First-principles data

1. amorphous SiO2 with 4.1 OH per nm², reaction O-H* + MoCl5 → O-MoCl4* + HCl at a full inhibitor layer of bis(dimethylamino)dimethylsilane (bound by SiMe2(NMe2)2 + H* → SiC4H12N* + C2H7N; 2.1 per nm²), 1.45 nm² cell: r2SCAN+rVV10 (remark: not checked against measurements; one patch of a glass that a learned potential made; the slab has a lower form) transition-state level, with the zero of energy at the separated reactants 0.15 eV, activation barrier from the adsorbed state 1.15 eV, change in transition-state energy due to the inhibitor (inhibited − uninhibited, most favorable site on each) 0.57 eV, reaction energy before product desorption, relative to the separated reactants 0.12 eV, E(separated products) − E(separated reactants) 0.20 eV
2. short-circuited SrMoO3/KNbO3/SrMoO3 (001) capacitor with a tetragonal P4mm film and MoO2-terminated electrodes, monodomain ferroelectric of 17 cation planes with KO terminations, cubic-perovskite-type SrMoO3 epitaxially strained to it, atomically sharp interfaces: r2SCAN+rVV10 (remark: not checked against measurements; carriers spilled into the film in r2SCAN+rVV10, so barriers and fields reflect a pinned band edge, not the interface) OOP polarization at E = 0 for the atomic configuration at the center of the film 31.8 μC/cm²
3. A15 Zr3Au in Pm-3n, r2SCAN-optimized geometry: r2SCAN + Boltzmann transport with a constant mean free path (remark: not checked against measurements) transverse orbital magnetoresistance Δρ/ρ at Bλ = 100 T nm (averaged over three axes) 1.9 %, transverse orbital magnetoresistance Δρ/ρ at Bλ = 1000 T nm (averaged over three axes) 49 %, longitudinal orbital MR ratio [ρ(B) − ρ(0)]/ρ(0) at Bℓ = 100 T nm, three-axis mean 0.80 %, longitudinal orbital MR ratio [ρ(B) − ρ(0)]/ρ(0) at Bℓ = 1000 T nm, three-axis mean 10 %
4. Ge–H oxidation reaction of Ge(GeH3)F2-H (a model cluster for germanium) with the HO2⁻ ion in aqueous solution, stepwise oxidation mechanism, 3 additional explicit waters, etchant concentration 1 mol/L: ωB97M-V/C-PCM//B3LYP-D4 (remark: this method missed its lab check; the change with temperature is unreliable; probably too high, as this functional overestimates saddles with a long O-O bond; ωB97M-V's barriers for Ge and SiGe are far above those from measured etch rates) log10 k (Eyring, per bond, k in s⁻¹, 80 °C, 1 M etchant) -5.9
5. wz-Al0.75Sc0.25N with a cation-site Ga concentration of 8.33%, (0001)-oriented film at -1% epitaxial strain, biaxial, one Al32Sc12Ga4N48 special quasirandom structure, uniform switching through the hexagonal layered (h-BN-type) phase: r2SCAN+rVV10 transition-state volume per cation 20.13 Å³, c/a (TS) 1.430, calculated band-gap energy (at the transition state) 2.2 eV
6. H-covered Si(001)-2×1, reaction SnCl4(g) + H* → SnCl3* + HCl(g) (exchange with a surface group; the two bonds swap partners) at a surface Si atom, 2.36 nm² cell: r2SCAN+rVV10 (remark: other bonds change too) bond distance of the new Sn-Si bond in the product state 2.58 Å
7. monoclinic HfO2 in P21/c, Ti on Hf's site next to interstitial O, charge -2, on the O site with 3 Hf at 2.04 to 2.14 Å, atom: O with 3 Hf at 2.06 to 2.22 Å and 5 O at 2.36 to 2.60 Å, part of the defect: r2SCAN ground-state q_Bader(O) -1.28 e
8. P-site-doped InP (F-43m) with 3.1×10²⁰ Bi atoms per cm³ (1.56% of that sublattice), periodic impurity array (q = 0), undoped r2SCAN+rVV10 latt. params., w/o SOC: LAK on r2SCAN geometries (remark: the same calculation in HSE06 missed its lab check) calculated Δ(EC − EV) on doping for the host-like band edges -0.105 eV
9. short-circuited SrIrO3/PbTiO3/SrIrO3 (001) capacitor with a tetragonal P4mm film and IrO2-terminated electrodes, monodomain ferroelectric of 17 cation planes with PbO terminations, cubic-perovskite-type SrIrO3 epitaxially strained to it, atomically sharp interfaces: RPBE on r2SCAN+rVV10 geometries (remark: not checked against measurements; a band edge is near the Fermi level in r2SCAN+rVV10, so carriers may spill into the film) out-of-plane electric field in the film (negative when opposite to the polarization) -3.1 MV/cm
10. cubic InP in F-43m, arsenic on the indium site: DD-RSH-CAM highest thermodynamically stable charge state 2 e, minimum stable charge state 0.00 e
11. perovskite SrTiO3 with 1 La for Sr and 1 Al for Ti in 4 formula units, lowest arrangement found, (001) film clamped to the lattice of SrMoO3, space group P1, pseudocubic axes a ≤ b, single domain at 0 K and fixed strain: LDA (remark: the same calculation in r2SCAN+rVV10 missed its lab check; for one orientation of the dopants; the cell is polar, so this may be a frozen ferroelectric's response; omits the quantum motion that keeps real SrTiO3 non-polar) average static dielectric constant 115, static dielectric constant perpendicular to the film 46.8, static relative permittivity along the a axis 147, static εr along b 152, static εr along c 46.8
12. [Sn(NH3)(OH)4(H2O)] in water, distorted octahedral, S = 0: B3LYP-D4/C-PCM with no outer waters d(Sn–NH3) 2.241 Å, d_min(Sn–OH) 2.038 Å, greatest tin–oxygen distance to coordinated OH⁻ 2.045 Å, Sn–OH2 bond length 2.342 Å